Computed values

| compound | system | method | remark | result |
|---|---|---|---|---|
| reaction Ni(Me-amd)* + O* → Ni* + CH3NC(CH3)(O)NCH3* on Ni(111) | Me-amd: N,N'-dimethylacetamidinate | harmonic transition-state theory on optB88-vdW//rev-vdW-DF2 | the same calculation in rev-vdW-DF2 missed its lab check on barriers | log10 of the site-normalized forward rate constant in s⁻¹ at unit coverages, 200 °C -8.7; log10 of the site-normalized forward rate constant in s⁻¹ at unit coverages, 300 °C -5.0; log10 of the site-normalized forward rate constant in s⁻¹ at unit coverages, 400 °C -2.4; log10 of the backward rate constant in site⁻¹ s⁻¹ at 300 °C and unit coverages 9.2 |
| the reaction TiI4* + Si* → TiI3* + SiI* on Si/Ti-terminated C54-TiSi2(131) (axes a < b < c) | - | harmonic transition-state theory on optB88-vdW//rev-vdW-DF2 | the same calculation in rev-vdW-DF2 missed its lab check on barriers; close to its periodic image, so may depend on the cell's size | log10 of the site-normalized forward rate constant in s⁻¹ at unit coverages, 200 °C 0.7; log10 of the site-normalized forward rate constant in s⁻¹ at unit coverages, 300 °C 2.7; log10 of the site-normalized forward rate constant in s⁻¹ at unit coverages, 400 °C 4.2 |
| the reaction AlH(CH3)2Cl* → AlH(CH3)Cl* + CH3* on Al-terminated γ-TiAl(110) | - | harmonic transition-state theory on optB88-vdW//rev-vdW-DF2 | the same calculation in rev-vdW-DF2 missed its lab check on barriers; a bond is so stretched that an adsorbate may be little more than its pieces; a lower path, on which other bonds change too, may exist; further bonds break past the saddle | log10 of the forward rate coefficient in s⁻¹ at 200 °C 9.8; log10 of the forward rate coefficient in s⁻¹ at 300 °C 10.4; log10 of the forward rate coefficient in s⁻¹ at 400 °C 10.7 |
| reaction Rh(C2H4)2(Cp)* + O* → Rh(cyclo[CCHCHCHCH])(C2H4)2* + OH* on Rh(111) | - | harmonic transition-state theory on r2SCAN+rVV10//rev-vdW-DF2 | the same calculation in rev-vdW-DF2 missed its lab check on barriers; the slab's lower magnetic state isn't used | log10 of the site-normalized forward rate constant in s⁻¹ at unit coverages, 200 °C 1.4; log10 of the site-normalized forward rate constant in s⁻¹ at unit coverages, 300 °C 3.5; log10 of the site-normalized forward rate constant in s⁻¹ at unit coverages, 400 °C 5.0; log10 of the backward rate constant in site⁻¹ s⁻¹ at 300 °C and unit coverages -11.3 |
| reaction Ru(chd)(CO)3* → Ru(CO)3* + chd* on Ru(0001) precovered with 7.5 H per nm² | 1.59 nm² cell, chd: 1,3-cyclohexadiene | harmonic transition-state theory on r2SCAN+rVV10//rev-vdW-DF2 | the same calculation in rev-vdW-DF2 missed its lab check on clean surfaces' barriers; DFT didn't follow the whole path; may be too fast, as any rise to the separated fragments isn't counted | log10 of the forward rate coefficient in s⁻¹ at 200 °C -4.1; log10 of the forward rate coefficient in s⁻¹ at 300 °C -0.7; log10 of the forward rate coefficient in s⁻¹ at 400 °C 1.7; log10(s$_{r}$) at 300 °C, with s$_{r}$ the reactive sticking coefficient without blocking by the layer 0.0 |
| the reaction Mo(NH3)F3* → Mo(NH2)(HF)F2* on Mo/N-terminated β-Mo2N(001) | - | harmonic transition-state theory on RPBE//rev-vdW-DF2 | - | log10 of the forward rate coefficient in s⁻¹ at 200 °C 0.8; log10 of the forward rate coefficient in s⁻¹ at 300 °C 2.7; log10 of the forward rate coefficient in s⁻¹ at 400 °C 4.0; log10 k$_{r}$ (s⁻¹) for the reverse reaction at 300 °C 11.2 |
| surface reaction CCHCHCHC(C)O(ads) + O(ads) → CCHCHCC(C)O(ads) + OH(ads) on Ir(211) | - | harmonic transition-state theory on optB88-vdW//rev-vdW-DF2 | the same calculation in rev-vdW-DF2 missed its lab check on barriers | log10 of the site-normalized forward rate constant in s⁻¹ at unit coverages, 200 °C -3.9; log10 of the site-normalized forward rate constant in s⁻¹ at unit coverages, 300 °C -0.9; log10 of the site-normalized forward rate constant in s⁻¹ at unit coverages, 400 °C 1.3; log10 of the backward rate constant in site⁻¹ s⁻¹ at 300 °C and unit coverages 0.4 |
| the reaction MoHO2Br* → MoO2Br* + H* on Mo(110) | - | harmonic transition-state theory on optB88-vdW//rev-vdW-DF2 | the same calculation in rev-vdW-DF2 missed its lab check on barriers | log10 of the forward rate coefficient in s⁻¹ at 200 °C 8.9; log10 of the forward rate coefficient in s⁻¹ at 300 °C 9.7; log10 of the forward rate coefficient in s⁻¹ at 400 °C 10.2; log10 of the backward rate constant in site⁻¹ s⁻¹ at 300 °C and unit coverages 7.6 |
| *Al(C$_{2}$H$_{5}$)Cl$_{2}$ → *Al(C$_{2}$H$_{5}$)Cl + *Cl on the Al/Ni-terminated NiAl(110) facet | - | harmonic transition-state theory on RPBE//rev-vdW-DF2 | the saddle has no imaginary mode on a rigid slab | log10 of the forward rate coefficient in s⁻¹ at 200 °C 8.3; log10 of the forward rate coefficient in s⁻¹ at 300 °C 9.1; log10 of the forward rate coefficient in s⁻¹ at 400 °C 9.6; log10 of the backward rate constant in site⁻¹ s⁻¹ at 300 °C and unit coverages 12.2; log10 of the probability of reaction per surface impingement from the gas at 300 °C -3.6 |
| the reaction Al(N(CH3)2)2(CH3)* → Al(N(CH3)2)2* + CH3* on Al-terminated Al3Ti(110) | - | harmonic transition-state theory on RPBE//rev-vdW-DF2 | - | log10 of the forward rate coefficient in s⁻¹ at 200 °C 6.9; log10 of the forward rate coefficient in s⁻¹ at 300 °C 8.1; log10 of the forward rate coefficient in s⁻¹ at 400 °C 8.9; log10 of the backward rate constant in site⁻¹ s⁻¹ at 300 °C and unit coverages 7.3; log10 of the probability of reaction per surface impingement from the gas at 300 °C -3.5 |
| HCl* dissociation to Cl* and H* on the Al/Sc-terminated Al$_{3}$Sc(111) surface | - | harmonic transition-state theory on r2SCAN+rVV10//rev-vdW-DF2 | the same calculation in rev-vdW-DF2 missed its lab check on barriers; the path may rise further; probably too high; only an estimate, as no saddle converged | log10 of the forward rate coefficient in s⁻¹ at 200 °C 12.7; log10 of the forward rate coefficient in s⁻¹ at 300 °C 12.7; log10 of the forward rate coefficient in s⁻¹ at 400 °C 12.7; log10 of the backward rate constant in site⁻¹ s⁻¹ at 300 °C and unit coverages -2.5; log10 of the probability of reaction per surface impingement from the gas at 300 °C 0.0 |
| elementary step cyclo[CH(SiCl$_{2}$)CHCHCHCH]* → cyclo[CH(SiCl)CHCHCHCH]* + Cl* on the Co/Si-terminated CoSi(100) surface | - | harmonic transition-state theory on rev-vdW-DF2 | this method missed its lab check on barriers | log10 of the forward rate coefficient in s⁻¹ at 200 °C 10.7; log10 of the forward rate coefficient in s⁻¹ at 300 °C 11.0; log10 of the forward rate coefficient in s⁻¹ at 400 °C 11.1; log10 of the backward rate constant in site⁻¹ s⁻¹ at 300 °C and unit coverages 10.3 |
| the reaction MoO2Br* → MoOBr* + O* on Si-terminated tetragonal MoSi2(112) | - | harmonic transition-state theory on rev-vdW-DF2 | this method missed its lab check on barriers; the surface itself rearranges | log10 of the forward rate coefficient in s⁻¹ at 200 °C 2.3; log10 of the forward rate coefficient in s⁻¹ at 300 °C 4.1; log10 of the forward rate coefficient in s⁻¹ at 400 °C 5.4 |
| the reaction CuI* + Si(CH3)3* → Cu* + SiI(CH3)3* on Cu(111) | - | harmonic transition-state theory on RPBE//rev-vdW-DF2 | close to its periodic image, so may depend on the cell's size; the saddle is only one stage's, and another may be higher; DFT didn't follow the whole path | log10 of the site-normalized forward rate constant in s⁻¹ at unit coverages, 200 °C -1.0; log10 of the site-normalized forward rate constant in s⁻¹ at unit coverages, 300 °C 1.4; log10 of the site-normalized forward rate constant in s⁻¹ at unit coverages, 400 °C 3.1; log10 of the backward rate constant in site⁻¹ s⁻¹ at 300 °C and unit coverages 3.7 |
| the reaction Al(N(CH3)2)F* → Al(N(CH3)2)* + F* on Al/Rh-terminated RhAl(110) | - | harmonic transition-state theory on r2SCAN+rVV10//rev-vdW-DF2 | the same calculation in rev-vdW-DF2 missed its lab check on barriers | log10 of the forward rate coefficient in s⁻¹ at 200 °C 0.8; log10 of the forward rate coefficient in s⁻¹ at 300 °C 3.1; log10 of the forward rate coefficient in s⁻¹ at 400 °C 4.7; log10 of the backward rate constant in site⁻¹ s⁻¹ at 300 °C and unit coverages 10.5 |
| H atom transfer from adsorbed CH$_{4}$ to the Si-terminated Mo$_{5}$Si$_{3}$(110) surface, leaving CH$_{3}$* | - | harmonic transition-state theory on optB88-vdW//rev-vdW-DF2 | the same calculation in rev-vdW-DF2 missed its lab check on barriers | log10 of the forward rate coefficient in s⁻¹ at 200 °C -1.7; log10 of the forward rate coefficient in s⁻¹ at 300 °C 0.2; log10 of the forward rate coefficient in s⁻¹ at 400 °C 1.6; log10 of the backward rate constant in site⁻¹ s⁻¹ at 300 °C and unit coverages 1.0; log10 of the probability of reaction per surface impingement from the gas at 300 °C -10.6 |
| HCN* → CN* + H* on W(110) | - | harmonic transition-state theory on optB88-vdW//rev-vdW-DF2 | the same calculation in rev-vdW-DF2 missed its lab check on barriers | log10 of the forward rate coefficient in s⁻¹ at 200 °C 1.8; log10 of the forward rate coefficient in s⁻¹ at 300 °C 3.8; log10 of the forward rate coefficient in s⁻¹ at 400 °C 5.3; log10 of the backward rate constant in site⁻¹ s⁻¹ at 300 °C and unit coverages 2.7; log10 of the probability of reaction per surface impingement from the gas at 300 °C 0.0 |
| the reaction SiF2N(CH3)2* → SiFN(CH3)2* + F* on Si-terminated IrSi(011) (axes b < a < c) | - | harmonic transition-state theory on r2SCAN+rVV10//rev-vdW-DF2 | the same calculation in rev-vdW-DF2 missed its lab check on barriers | log10 of the forward rate coefficient in s⁻¹ at 200 °C 5.3; log10 of the forward rate coefficient in s⁻¹ at 300 °C 6.6; log10 of the forward rate coefficient in s⁻¹ at 400 °C 7.5; log10 of the backward rate constant in site⁻¹ s⁻¹ at 300 °C and unit coverages 4.6 |
| H atom transfer from adsorbed PH$_{2}$ to the Al-terminated RuAl(100) surface, leaving PH* | - | harmonic transition-state theory on optB88-vdW//rev-vdW-DF2 | the same calculation in rev-vdW-DF2 missed its lab check on barriers; the saddle has no imaginary mode on a rigid slab | log10 of the forward rate coefficient in s⁻¹ at 200 °C 8.0; log10 of the forward rate coefficient in s⁻¹ at 300 °C 8.8; log10 of the forward rate coefficient in s⁻¹ at 400 °C 9.4; log10 of the backward rate constant in site⁻¹ s⁻¹ at 300 °C and unit coverages 8.8 |
| HCOOH* → COOH* + H* on Co(0001) | - | harmonic transition-state theory on RPBE//rev-vdW-DF2 | the barrier may be far too high, as the path may not begin at the reactant's lowest pose | log10 of the forward rate coefficient in s⁻¹ at 200 °C 5.4; log10 of the forward rate coefficient in s⁻¹ at 300 °C 6.5; log10 of the forward rate coefficient in s⁻¹ at 400 °C 7.4; log10 of the backward rate constant in site⁻¹ s⁻¹ at 300 °C and unit coverages 5.3; log10 of the probability of reaction per surface impingement from the gas at 300 °C -9.7 |
| the reaction BC* → B* + C* on Si-terminated CoSi2(111) | - | harmonic transition-state theory on rev-vdW-DF2 | this method missed its lab check on barriers | log10 of the forward rate coefficient in s⁻¹ at 200 °C -5.2; log10 of the forward rate coefficient in s⁻¹ at 300 °C -2.0; log10 of the forward rate coefficient in s⁻¹ at 400 °C 0.2 |
| Ta(NH)I$_{4}$_ad + H_ad → Ta(NH)I$_{3}$_ad + HI_ad on TaN(10$\bar{1}$1) (ε phase, N-terminated) | - | harmonic transition-state theory on r2SCAN+rVV10//rev-vdW-DF2 | the same calculation in rev-vdW-DF2 missed its lab check on barriers; a much lower path may exist; a reactant or product has no intact minimum | log10 of the site-normalized forward rate constant in s⁻¹ at unit coverages, 200 °C -18.3; log10 of the site-normalized forward rate constant in s⁻¹ at unit coverages, 300 °C -12.7; log10 of the site-normalized forward rate constant in s⁻¹ at unit coverages, 400 °C -8.7 |